{"compound": "ZrTiSe4", "space_group": "P2/m", "method": "LDA", "computed bandgap energy [eV]": 0.0}
{"compound": "monoclinic Pt3SSe3Te2", "space_group": "Cm", "method": "r2SCAN", "computed bandgap energy [eV]": 0.0}
{"compound": "tetragonal LaPdZnGe2(100)", "space_group": "I-4m2", "system": "6.3 Å thick film", "method": "r2SCAN", "computed bandgap energy [eV]": 0.0}
{"compound": "tetragonal Hf2NbGe2", "space_group": "P4/mbm", "method": "LDA", "computed bandgap energy [eV]": 0.0}
{"compound": "orthorhombic CrIr2(001)", "space_group": "Cmcm", "system": "6.4 Å thick film", "method": "PBEsol", "computed bandgap energy [eV]": 0.0}
{"compound": "GdSi", "system": "(010) film, about 8 Å thick", "method": "PBEsol", "computed bandgap energy [eV]": 0.0}
{"compound": "tetragonal CaInAs", "space_group": "P4/nmm", "method": "HSE06", "computed bandgap energy [eV]": 0.0}
{"compound": "monoclinic Re2VSe5Te", "space_group": "Cm", "method": "OFR2", "computed bandgap energy [eV]": 0.0}
{"compound": "tetragonal PtCu2Al(100)", "space_group": "I-4m2", "system": "7.5 Å thick film", "method": "v2-sregTM", "computed bandgap energy [eV]": 0.0}
{"compound": "cubic MgYPt2(110)", "space_group": "Fm-3m", "system": "7.0 Å thick film", "method": "HSE06", "computed bandgap energy [eV]": 0.0}
{"compound": "triclinic PbBiAsO5", "space_group": "P-1", "method": "PBEsol", "computed bandgap energy [eV]": 2.9}
{"compound": "monoclinic Sc2Ag2SnS6(010)", "space_group": "C2/m", "system": "16.7 Å thick film", "method": "HSEsol", "computed bandgap energy [eV]": 1.5}